DFT results

Task: estimate the r²SCAN result for RuMnP4 [P2/m].
Answer: average distance between P and its 4 nearest neighbours 2.310 Å